Simulation summary

Crystal & Symmetry & Case & Method & Ionization energy [eV] \\
\hline
monoclinic Pb1 S2 Sn1 & P2$_1$/c & 2D sheet, number of layers: 1 & r2SCAN & 4.68 \\